Calculated properties

Crystal & Space group & Case & Functional & Remark & Result \\
\hline
4H-silicon carbide & P63mc & Si_C-F_i, 4H polytype, charge -1, on the C site with 4 Si at 1.88 to 1.90 Å, atom: Si with 4 Si at 2.12 to 2.18 Å and 1 F at 2.23 Å, part of the defect & HSE06 ΔSCF on r2SCAN geometries & such values missed their lab check; the frozen core may make Si's shifts 10 to 20% too large & Si 2p XPS chemical shift vs. the mean of all silicon sites in the defect-free crystal -3.50 eV \\
SiO2 on Si(111) (model 2) & - & Si atom (bonded to 1 H at 1.49 Å and 3 Si at 2.35 to 2.36 Å; 1.6 Å into the Si from the interface) in a stack & PBEsol ΔSCF on HSE06 geometries & atoms' shifts narrowly missed their lab check; one small model of the interface; the frozen core made Si's shifts 12% too large in test molecules & Si 2p XPS peak shift towards higher binding energy from the average position inside the elemental silicon 0.07 eV; initial-state Si 2p CLS (vs. Si interior average) -0.18 eV; electronic relaxation contribution to the Si 2p BE shift from the average over interior atoms of the silicon layer 0.25 eV \\